r²SCAN-D4/SMD//B3LYP-D4 predicts that Si(NH$_2$)$_3$–N(CH$_3$)SiH$_3$ + H$_3$O⁺(aq) (Si–N acid hydrolysis, SiCN cluster model) (associative attack at 1 molar etchant, with 3 more water molecules included explicitly) (remark: this method missed its lab check) has a relative Gibbs energy of intermediate 3 (adduct, 25 °C, separated reactants = 0) of -82.6 kJ/mol, a Gibbs energy of the fourth transition state relative to the separated reactants (Si-O forms and 2 H transfers, 25 °C) of -21.9 kJ/mol, a G(INT4, adduct) − G(separated reactants) at 25 °C of -92.9 kJ/mol, a free energy of intermediate 5 (adduct) at 25 °C with respect to the separated reactants of -67.9 kJ/mol, a Gibbs energy of the sixth transition state relative to the separated reactants (H transfer, 25 °C) of -68.1 kJ/mol and a Gibbs energy at 25 °C of the sixth reaction intermediate (adduct) minus that of the separated reactants of -69.9 kJ/mol.
LAK + defect scattering theory predicts that off-center Cl on Cu's site in CuAl (C2/m) (the 2a Cu site, cell with β = 125°) (remark: not checked against measurements) has a direction-averaged residual resistivity per atomic percent in the dilute limit of 18.4 μΩ cm per at.%.
ωB97M-V/SMD//B3LYP-D4 predicts that the wet chemical oxidation of the Si-Si bond of SiH(SiH$_3$)(OH)-SiH$_3$ (Si cluster model) with aqueous H$_2$O$_2$ (oxidation by a one-step mechanism, 1 mol dm⁻³ etchant, 3 explicit water molecules added) (remark: this method missed its lab check; a lower path may exist) has a Δ‡G at 25 °C (greatest increase from the reactants or any preceding local minimum) of 107.2 kJ/mol, a log₁₀(k$_{TST}$/s⁻¹) per bond (25 °C, [etchant] = 1 M) of -6.0 and a log_10 of the per-bond second-order Eyring rate constant (M⁻¹ s⁻¹) at 25 °C in the dilute limit of -6.0.
r²SCAN+rVV10//rev-vdW-DF2 gives the splitting of adsorbed CNH into adsorbed CN and one hydrogen adatom on the silicon-terminated (10$\bar{1}$1) plane of hexagonal MoSi$_2$ (remark: not checked against measurements; the surface itself rearranges) an energy of reaction with all species adsorbed separately of -0.06 eV.